rev-vdW-DF2 run on BHBr(ads) → BH(ads) + Br(ads) on the W(110) surface finished: transition-state B–Br bond length for the bond being broken = 2.24 angstrom, magnitude of the TS imaginary frequency with the slab atoms held fixed = 112 cm⁻¹, q_Bader(ads) at the TS = -0.88 e, zero-point energy correction to the forward activation energy = -0.03 eV